Calculated properties

Compound  Symmetry  System  Theory  Remark  Result
the reaction HCOOH* → CHOH* + O* on Rh(211) precovered with 5.6 Cl per nm²  -  1.07 nm² cell  rev-vdW-DF2  not checked against measurements  ΔE_r (each adsorbed species calculated separately) 0.74 eV
surface-fluorinated monoclinic HfO2(-111) (F coverage: 18.3 atoms/nm²)  -  reaction Hf* + 4 F* + 3 Hacnac(g) → Hf vacancy + HfF(acnac)3(g) + 3 HF(g) (acnac = 4-iminopent-2-en-2-olate) at a top Hf atom (originally bonded to 6 F; already out on the surface, 6.3 Å from its lattice site), in a rebuilt form of the surface, 1.31 nm² cell  rev-vdW-DF2//r2SCAN+rVV10  r2SCAN+rVV10 missed its lab check on which materials etch; the surface has many rebuilt forms, and lower ones may exist; the surface is metastable, as it has a lower form  overall reaction energy per atom removed 2.53 eV
splitting of Si(CH3)(OH)2–OSiH3 (a cluster mimicking low-k organosilica) at the Si–O bond by H3PO4 under aqueous conditions  -  no further explicit waters, etchant at 1 mol/L, direct path with no adduct  ωB97M-V/C-PCM//B3LYP-D4  this method missed its lab check  G_rel of the reactant complex (RC) at 25 °C, with the infinitely separated reactants set to zero 8.8 kJ mol⁻¹; G_rel(TS) referenced to separated reactants, Si-O bond making, Si-O bond breaking plus H transfer, 25 °C 97.1 kJ mol⁻¹; free energy of the product complex with respect to the isolated reactants at 25 °C 19.7 kJ mol⁻¹
reaction AlH3(N(CH3)3)* → AlH2(N(CH3)3)* + H* on Al-terminated γ-TiAl(110) precovered with 6.6 I per nm²  -  1.37 nm² cell  harmonic transition-state theory on optB88-vdW//rev-vdW-DF2  the same calculation in rev-vdW-DF2 missed its lab check on clean surfaces' barriers; the layer rearranges into a higher form than its reference, and a lower one may exist; it may split as it lands; the surface itself rearranges; may include a further rebuilding of the surface; no saddle was found on the path; may be too fast, as any rise to the separated fragments isn't counted  log10 of the rate constant of the forward reaction in s⁻¹ at 200 °C 12.7; log10 of the rate constant of the forward reaction in s⁻¹ at 300 °C 12.8; log10 of the rate constant of the forward reaction in s⁻¹ at 400 °C 12.8
baddeleyite-type HfO2  -  Mg substitutional on Hf next to a Ti substitutional on Hf, net spin 1 μB at charge -1 and 0 μB at charge -2  HSE06  one charge is never the lowest (negative U)  (2−/1−) double acceptor level above the valence band 1.03 eV; (2−/1−) double acceptor level below the conduction band 4.69 eV
amorphous gallium-zinc oxide (5:1 Ga:Zn)  -  O atom (of a hydroxyl; neighbours Ga at 1.96 Å (which has 5 O), Ga at 1.97 Å (5 O); H at 1.005 Å; 1.01 Å from the defect) at interstitial H (charge +1; as a hydroxyl; nearest metals Ga at 2.3 Å, Ga at 2.4 Å, Ga at 2.5 Å, Ga at 2.6 Å and Ga at 3.4 Å)  r2SCAN with a full core hole  such values missed their lab check; a learned potential made the glass; includes a lasting rearrangement of the glass  E_onset(with defect) − E_onset(without defect) for the same atom's O K-edge absorption 1.49 eV; ΔE_centroid (O K-edge XAS, relative to the same atom without the defect) 0.97 eV
wurtzite GaN  P63mc  Ca on Ga's site next to Cd on Ga's site, charge -1, spin 1/2, about Cs symmetry, nucleus: Ga with 4 N at 1.94 to 1.96 Å, 3.34 Å from the atom with the most spin  PBEsol on HSE06 geometries  -  nuclear quadrupole coupling constant (NQCC) of gallium-69 3.80 MHz; net unpaired spin inside the atomic Voronoi polyhedron -0.001 electrons
acid dissociation [Ge(H2PO4)2(OH)2(H2O)] ⇌ [Ge(H2PO4)2(OH)3]⁻ + H⁺ in water  -  ligand, in any protonation state: phosphate  DLPNO-CCSD(T)/CBS//B3LYP-D4 plus ωB97M-V/SMD solvation with no outer waters and a literature proton hydration energy  the same calculation in ωB97M-V/SMD missed its lab check; the method's mean absolute error on like measurements is 4.4 log units  −log K_a at 25 °C -2.9